With r²SCAN, we obtain for the titanium chromium telluride Ti$_{6}$CrTe (space group #200) a density of 5.63 g/cm³, an energy above competing phases of 72 meV/atom, a cohesive energy of 4.38 eV/atom and a states at Fermi level of 1.00 per eV per atom. Calculations on Sc$_{3}$BSe$_{6}$ (space group #62) with r2SCAN+rVV10 yield a density of 4.49 g/cm³, an energy above competing phases of 72 meV/atom and a cohesive energy of 4.98 eV/atom. Calculations on the tantalum vanadium carbide TaV$_{2}$C$_{2}$ (space group #139) with r²SCAN yield a density of 9.32 g/cm³, an energy above competing phases of 136 meV/atom, a cohesive energy of 7.03 eV/atom and a states at Fermi level of 0.61 per eV per atom. With r²SCAN, we obtain for the palladium telluride Pd$_{3}$Te$_{2}$ (space group #11) a density of 8.88 g/cm³, an energy above competing phases of 85 meV/atom, a cohesive energy of 3.68 eV/atom and a states at Fermi level of 0.51 per eV per atom. Experiment gives Pd3Te2 (Rh3Te2 type, Cmcm) a density of 9.87 g/cm³ (X-ray density, X-ray diffraction). Calculations on the hafnium titanium nitride Hf$_{2}$Ti$_{3}$N$_{4}$ (space group #164) with r²SCAN yield a density of 8.96 g/cm³, an energy above competing phases of 65 meV/atom, a cohesive energy of 6.84 eV/atom and a states at Fermi level of 0.37 per eV per atom. With r2SCAN+rVV10, we obtain for the zinc niobium selenide Zn$_{2}$Nb$_{2}$Se$_{5}$ (space group #1) a density of 6.10 g/cm³, an energy above competing phases of 59 meV/atom, a cohesive energy of 4.27 eV/atom and a states at Fermi level of 0.05 per eV per atom. Calculations on the magnesium vanadium oxide Mg$_{4}$V$_{3}$O$_{7}$ (space group #139) with r2SCAN+U yield a density of 4.43 g/cm³ and an energy above competing phases of 17 meV/atom. Calculations on NbAl4C4 (space group P-3m1) (no spin) with r2SCAN+rVV10 yield a density of 4.07 g/cm³, a cohesive energy of 6.09 eV/atom and a states at Fermi level of 0.194 per eV per atom. With r2SCAN+U, we obtain for Na$_{8}$ZnMn$_{2}$O$_{3}$F$_{8}$ (space group #156) a density of 3.40 g/cm³ and an energy above competing phases of 25 meV/atom. With r2SCAN+rVV10, we obtain for W15Sb14 (space group P-3m1) (no spin) a density of 11.33 g/cm³, a cohesive energy of 5.59 eV/atom and a states at Fermi level of 0.341 per eV per atom. With r²SCAN, we obtain for the barium zinc sulfide BaZn$_{2}$S$_{3}$ (space group #29) a density of 4.16 g/cm³, an energy above competing phases of 35 meV/atom and a cohesive energy of 3.74 eV/atom. Calculations on Na$_{4}$AlNH$_{4}$ (space group #156) with r2SCAN+rVV10 yield a density of 1.88 g/cm³, an energy above competing phases of 76 meV/atom and a cohesive energy of 2.74 eV/atom. With r²SCAN, we obtain for the Ta-V-Ni-Ga compound Ta$_{2}$VNi$_{6}$Ga$_{3}$ (space group #63) a density of 10.31 g/cm³, an energy above competing phases of 26 meV/atom, a cohesive energy of 5.11 eV/atom and a states at Fermi level of 0.49 per eV per atom. Calculations on WCu3 (space group P-1) with r²SCAN yield a density of 12.31 g/cm³, an energy above competing phases of 75 meV/atom, a cohesive energy of 4.84 eV/atom and a states at Fermi level of 0.35 per eV per atom. Calculations on the K-Al-Bi compound KAlBi (space group #15) with r²SCAN yield a density of 4.34 g/cm³, an energy above competing phases of 72 meV/atom, a cohesive energy of 2.53 eV/atom and a states at Fermi level of 0.17 per eV per atom. Calculations on SrCoSb$_{2}$S$_{5}$ (space group #2) with r²SCAN yield a density of 4.09 g/cm³ and a cohesive energy of 3.71 eV/atom. With r²SCAN, we obtain for TiSi$_{2}$N$_{4}$ (space group #164) a density of 3.64 g/cm³ and a cohesive energy of 6.06 eV/atom. With r²SCAN, we obtain for Fe4RhPd (space group P3m1) a density of 9.16 g/cm³, an energy above competing phases of 69 meV/atom, a cohesive energy of 4.78 eV/atom and a states at Fermi level of 0.93 per eV per atom. Calculations on Ac4Ni4Hf3Sn4F8 (space group P3m1) with HSE yield a density of 8.95 g/cm³ and an energy above competing phases of 69 meV/atom. Calculations on MgNi2Pd9Te2 (space group P4mm) with GGA-PBEsol yield a density of 10.35 g/cm³, an energy above competing phases of 77 meV/atom and a states at Fermi level of 0.94 per eV per atom. With r2SCAN+rVV10, we obtain for LaTiSbS$_{6}$ (space group #62) a density of 3.82 g/cm³, an energy above competing phases of 134 meV/atom and a cohesive energy of 4.57 eV/atom. Calculations on the lanthanum bismuth zinc oxide LaBiZnO$_{4}$ (space group #7) with r2SCAN+rVV10 yield a density of 7.72 g/cm³, an energy above competing phases of 95 meV/atom and a cohesive energy of 5.06 eV/atom. Calculations on MnIrGa (space group P63/mmc) with r²SCAN yield a density of 12.19 g/cm³, an energy above competing phases of 23 meV/atom, a cohesive energy of 4.84 eV/atom and a states at Fermi level of 0.41 per eV per atom. With r²SCAN, we obtain for ZnHfMoO6 (space group I41/amd) a density of 6.11 g/cm³, an energy above competing phases of 86 meV/atom and a cohesive energy of 5.89 eV/atom. With r²SCAN, we obtain for the magnesium niobium nitride Mg$_{2}$NbN$_{3}$ (space group #63) a density of 4.86 g/cm³, an energy above competing phases of 175 meV/atom and a cohesive energy of 5.10 eV/atom. With r2SCAN+rVV10, we obtain for the Sc-Mn-Al-Bi compound Sc$_{2}$MnAlBi (space group #4) a density of 5.86 g/cm³, an energy above competing phases of 77 meV/atom, a cohesive energy of 4.15 eV/atom and a states at Fermi level of 0.49 per eV per atom. With r²SCAN, we obtain for the Mn-Ni-Be-Ga compound MnNi$_{4}$Be$_{2}$Ga (space group #123) a density of 7.61 g/cm³, an energy above competing phases of 55 meV/atom, a cohesive energy of 4.41 eV/atom and a states at Fermi level of 0.28 per eV per atom. With r²SCAN, we obtain for the nickel aluminum sulfide Ni$_{4}$AlS$_{4}$ (space group #215) a density of 4.58 g/cm³, a cohesive energy of 4.26 eV/atom and a states at Fermi level of 0.65 per eV per atom. With r2SCAN+rVV10, we obtain for the cerium scandium cadmium hydride CeScCdH$_{7}$ (space group #129) a density of 5.44 g/cm³, an energy above competing phases of 117 meV/atom, a cohesive energy of 3.02 eV/atom and a states at Fermi level of 0.27 per eV per atom. With r²SCAN, we obtain for the calcium platinum oxide CaPt$_{2}$O$_{5}$ (space group #2) (non-spin-polarized) a density of 7.98 g/cm³ and a cohesive energy of 4.78 eV/atom. Calculations on MnCo8Ir3B4 (space group Pm) with r²SCAN yield a density of 11.71 g/cm³, a cohesive energy of 5.62 eV/atom and a states at Fermi level of 0.668 per eV per atom. With r2SCAN+rVV10, we obtain for BiNbSbSe6 (space group P-1) a density of 5.80 g/cm³, an energy above competing phases of 116 meV/atom and a cohesive energy of 3.59 eV/atom.